DFT results

ordered TiTa2.5Nb2.5 (space group C2/m, no. 12)
functional: r2SCAN
N_3d(EF) of Ti in states/(eV·Ti atom): 1.54
N_5d(EF) of Ta in states/(eV·Ta atom): 1.12
N_4d(EF) of Nb in states/(eV·Nb atom): 1.17